Computed values

According to r2SCAN meta-GGA, Ta5NiGe2 in I4/mcm has an atomic volume of 16.0 Å³ per atom.